First-principles data

## WV3Si3Ge (Pm)
r2SCAN meta-GGA results
E_f: -0.17 eV/atom

## LiNO2 (Imm2)
DFT-LDA results
E_f: -1.28 eV/atom
expt.: LiNO2 (phase not stated): formation enthalpy -372.4 kJ/mol (298 K)

## Lu2AsTe (R-3m)
AM05 results
E_f: -1.38 eV/atom

## SnPb4Se4Te (R3m)
N12 results
remark: doubtful: it includes the strain energy of another functional's geometry
E_f: -0.42 eV/atom

## stannite-type Cu2HgSnTe4
optPBE-vdW results
E_f: -0.12 eV/atom

## bismuth oxysulfide (Pnnm)
r2SCAN+D3(BJ)-ATM results
E_f: -1.11 eV/atom

## Y2ZrInO (P4/mmm)
MACE-MPA-0 (machine-learned potential) results
E_f: -1.36 eV/atom

## Hf2TaVC4 (Cmmm)
PET-OMat-S (machine-learned potential) results
E_f: -0.72 eV/atom